Simulation summary

Calculations on Ni5VO4(BO3)2 (Pmc21) with r2SCAN+U yield a net spin moment of 0.00 Bohr magnetons per atom.